Computed values

[r²SCAN] a-InGaZnO4 model prepared by cooling at 3 K/ps, O atom (bonded to 1 In, 1 Ga and 2 Zn; to 1 Ga and 2 Zn without the defect; 2.64 Å from the defect) at an O vacancy holding two H (charge 0; as two H on metals; the missing O was bonded to 3 Ga; nearest metals Ga at 1.6 Å, Ga at 2.1 Å, Ga at 2.8 Å, Ga at 2.9 Å and Zn at 3.3 Å) (remark: not checked against measurements; a learned potential made the glass; includes a lasting rearrangement of the glass; with the core hole its sign may differ): initial-state O 1s binding-energy shift (relative to its element's mean in the defect-free film) = -0.23 eV, initial-state O 1s binding-energy shift (relative to the same atom without the defect) = 0.04 eV
[r²SCAN on r²SCAN+rVV10 geometries] amorphous hydrogenated silicon carbide (a-SiC:H) containing 42 at.% hydrogen (Si40C44H60 model), one CO molecule, at one cell's bottleneck, in a ring of 12 Si and 12 C atoms, centred 1.31 Å from the nearest atom of the undisturbed glass, closest contact C to H 2.06 Å (remark: not checked against measurements; the glass is a bond-switching model; for the intact gas, which may also react with the glass): barrier to permeation (highest point of the easiest path through the glass, relative to the free gas) = 2.17 eV, barrier to diffusion (highest point of the easiest path through the glass, relative to the lowest site) = 1.62 eV